First-principles data

When wz-GaN with a cation-site In concentration of 33.3% ((0001) layer biaxially strained by -1%, one Ga$_{32}$In$_{16}$N$_{48}$ quasirandom cell, no configurational averaging) is calculated with r²SCAN (remark: not checked against measurements), the electromechanical coupling kt² is 1.7 %.